Calculated properties

| formula | symmetry | case | method | remark | surface energy σ [J/m²] | experiment |
|---|---|---|---|---|---|---|
| orthorhombic HfSnO4 (100) | Cmmm, no. 65 | slab thickness = 10.2 Å | PBE | doubtful: it includes the strain energy of another functional's geometry | 0.97 | - |
| monoclinic TiPdSi2 (010) | P2_1/m, no. 11 | slab thickness = 5.3 Å | PET-OMAD-S (machine-learned potential) | - | 1.44 | - |
| rhombohedral FeNiSi4 (11-20) | R-3m, no. 166 | slab thickness = 7.6 Å | LDA | doubtful | 1.95 | - |
| hexagonal TiAl (11-20) | P-6m2, no. 187 | slab thickness = 8.5 Å | PBE | doubtful: it includes the strain energy of another functional's geometry | 1.50 | - |
| tetragonal NbAs (100) | I4_1md, no. 109 | slab thickness = 6.9 Å | LDA | doubtful: it includes the strain energy of another functional's geometry | 2.57 | - |
| β-Si3N4 (0001) | P6_3/m, no. 176 | slab thickness = 7.3 Å | PET-OMat-S+D3(BJ) (machine-learned potential) | - | 3.12 | Si3N4 (phase not stated): mean surface energy = 1.8 J/m² (clean powder) |
| stishovite (SiO2) | P42/mnm | (110) surface, 9.0 Å film | PBE | - | 1.14 | SiO2 (amorphous): mean surface energy = 0.259 J/m² (296 K, surface in air, HF solution calorimetry) |
| beta-GeTe (100) | - | slab thickness = 6.0 Å | PBEsol | doubtful: the cells may differ in a second way, such as a distortion that only some of them made, so their differences needn't come from the stated change | 0.19 | - |
| monoclinic HfTi (100) | C2, no. 5 | slab thickness = 6.6 Å | LDA | doubtful: it includes the strain energy of another functional's geometry | 2.50 | - |
| orthorhombic Si2CGe (100) | Pmn2_1, no. 31 | slab thickness = 5.2 Å | PET-OMAD-S (machine-learned potential) | - | 1.38 | - |
| L10-ordered MnGa (110) | - | slab thickness = 7.7 Å | CHGNet 0.3.0 (machine-learned potential) | - | 0.76 | - |
| γ-CuCl (110) | - | slab thickness = 7.5 Å | r²SCAN | - | 0.07 | - |
| Ag | Fm-3m | (110) surface, 8.6 Å film | PBEsol | - | 1.21 | Ag (Fm-3m): mean surface energy = 1.14 J/m² (crystal-vapor) |
| monoclinic CdSe2O5 (001) | C2/c, no. 15 | slab thickness = 10.4 Å | PBEsol | - | 0.21 | - |
| rhombohedral Pb5S3Se2 (11-20) | R-3m, no. 166 | slab thickness = 6.3 Å | PBEsol | - | 0.61 | - |
| rhombohedral PtAu (11-20) | R-3m, no. 166 | slab thickness = 8.4 Å | SevenNet-0 (machine-learned potential) | - | 1.35 | - |